Q: What does DFT (r2SCAN) give for P-site O (OP) (site 3 of 3) in monoclinic Al$_7$N$_4$P$_3$ (Cm) (substituted fraction x = 1/6) (remark: doubtful: a label or description may not fit the structure that was computed)?
A: The mean dopant–neighbour distance over the 4 closest atoms is 2.130 Å.

Q: What does hybrid DFT (HSE06) give for a (110) slab of tetragonal TiRuRhZn (P4mm) (8.6 Å thick)?
A: The density of states N(E) averaged over approximately E$_F$ ± 0.2 eV is 0.430 states/eV per atom.

Task: estimate the DFT (r2SCAN) result for hexagonal Co$_4$Cu (P-6m2).
Answer: enthalpy of formation 0.05 eV/atom

Q: What does DFT (r2SCAN) give for P-site Sb (SbP) in trigonal BaScP$_2$O$_8$ (P-3m1) (substituted fraction x = 1/6)?
A: The density of states N(E) averaged over approximately E$_F$ ± 0.4 eV is 0.706 states/eV per atom.

Task: estimate the hybrid DFT (HSE06) result for a (100) film of YNi2Zn4 (about 10 Å thick (on the ordered crystal's own axes), with Hg for the outermost Zn).
Answer: E$_{vac}$ − E$_F$ 4.31 eV

Q: What does MS-PBEl give for a (10-10) slab of hexagonal Ca$_6$NiSb$_2$ (P-62m) (14.2 Å thick) (remark: doubtful: it includes the strain energy of another functional's geometry)?
A: The γ$_{surf}$ is 0.50 J/m2.

Q: What does PET-OMat-S (machine-learned potential) give for tetragonal Sc$_4$AsSe$_4$ (I4/m)?
A: The mean atomic volume is 22.6 Å³ per atom.

Task: estimate the WC result for the (010) surface of OsBiSe (P21/c) (6.4 Å film) (remark: doubtful: the gap is so narrow that the bands may be crossed or inverted).
Answer: calculated min. direct gap 0.206 eV

Task: estimate the DFT (r2SCAN) result for a (100) slab of tetragonal ordered Ga$_{0.2}$Al$_{0.8}$As (I-4m2) (4.0 Å thick).
Answer: γ$_{surf}$ 0.67 J/m2

Task: estimate the PBEsol+U result for a (010) slab of monoclinic Ca$_5$ZnO$_6$ (C2/m) (10.0 Å thick) (remark: doubtful: it includes the strain energy of another functional's geometry).
Answer: γ$_{surf}$ 1.38 J/m2

Q: What does N12 give for a sheet of In2TeS (remark: doubtful)?
A: The ionization potential (IP) is 5.50 eV.

Q: What does DFT (r2SCAN) give for a neutral Nb-on-As antisite defect (NbAs) in monoclinic Nb$_5$SiAs$_2$ (C2/c) (32-site supercell)?
A: The average outward movement of the atoms coordinating the defect site is 0.043 Å and the maximum change in position of a host atom is 0.177 Å.

Task: estimate the SOGGA result for a neutral Ar interstitial (Ar$_\text{i}$) in monoclinic K$_3$BP$_2$ (C2/c) (24-atom cell, chemical potentials of the pure elements) (remark: doubtful: it includes the strain energy of another functional's geometry).
Answer: E$_f$ 0.87 eV

Task: estimate the rVV10 result for a free-standing 2D crystal of monoclinic TiMo$_4$S$_8$Se$_2$ (Cm) (thickness of 2 layers).
Answer: energy of cleavage 0.50 J/m2

Q: What does DFT-PBEsol give for Te-site Bi (BiTe) (site 1 of 3) in rhombohedral Mg$_2$Cd$_2$SeTe$_3$ (R3m) (substituted fraction x = 1/12) (remark: doubtful: the moment doesn't fit the electron count, so bands are partly filled on this k-mesh)?
A: The total magnetic moment per cell is 0.555 μB and the maximum site-projected spin moment is 0.148 μB.

Q: What does r2SCAN+rVV10 give for Te-site Se (SeTe) (site 1 of 4) in trigonal TiMoTe$_4$ (P-3m1) (substituted fraction x = 1/24)?
A: The lattice parameter along the a axis is 3.633 Å, the c is 28.04 Å, the mean dopant–neighbour distance over the 3 closest atoms is 2.552 Å and the change in average atomic volume is -0.695 %.

Q: What does DFT (r2SCAN) give for Ru-site Ir (IrRu) in orthorhombic TaRuP (Pnma) (substituted fraction x = 1/8)?
A: The lattice parameter along the a axis is 6.306 Å, the length of lattice vector b is 3.709 Å, the c is 7.173 Å, the mean dopant–neighbour distance over the 4 closest atoms is 2.408 Å and the change in average atomic volume is 0.192 %.

Q: What does DFT-PBEsol give for a (11-20) slab of trigonal InAlPSb (P3m1) (4.2 Å thick)?
A: The conduction band minimum below the vacuum level is 3.78 eV.

Task: estimate the r2SCAN+D3(BJ) result for a neutral vacancy on the Zr sublattice (VZr) in trigonal Hf$_2$Zr$_2$NbS$_{10}$ (P-3m1) (45-atom cell, chemical potentials of the pure elements) (remark: doubtful: the cells may differ in a second way, such as a distortion that only some of them made, so their differences needn't come from the stated change).
Answer: E$_f$ 7.72 eV

Q: What does vdW-DF2 give for a (010) slab of monoclinic Ba$_2$CN$_2$I$_2$ (C2/m) (9.5 Å thick)?
A: The calculated energy band gap is 2.66 eV.

Q: What does DFT (LDA) give for a (11-20) slab of trigonal Ir$_2$CoAl (P3m1) (6.8 Å thick)?
A: The density of states N(E) averaged over approximately E$_F$ ± 0.2 eV is 1.206 states/eV per atom, the spin polarisation in the vicinity of the Fermi level is -23.58 % and the maximum site-projected spin moment is 1.293 μB.

Task: estimate the HSE12s result for tetragonal Sc$_6$CuAuAl$_4$ (I4/mmm).
Answer: density of states N(E) averaged over approximately E$_F$ ± 0.4 eV 0.443 states/eV per atom, Hill-averaged shear modulus G$_H$ 49.75 GPa, VRH-averaged elastic modulus E 125.3 GPa, Poisson's ratio (Hill) 0.259, longitudinal sound speed in the polycrystalline material 5.756 km s⁻¹ and aggregate shear-wave velocity V$_S$ 3.283 km s⁻¹

Q: What does DFT-PBEsol give for Mo substituting for Ta in TaCo2 (Fd-3m) (1 in 8)?
A: The density of states N(E) averaged over approximately E$_F$ ± 0.4 eV is 1.440 states/eV per atom, the spin polarisation in the vicinity of the Fermi level is -8.99 %, the total magnetic moment per cell is 4.318 μB and the maximum site-projected spin moment is 0.312 μB.

Task: estimate the AM05 result for tetragonal Sr$_2$AuSb (P4/mmm).
Answer: density of states N(E) averaged over approximately E$_F$ ± 0.4 eV 0.318 states/eV per atom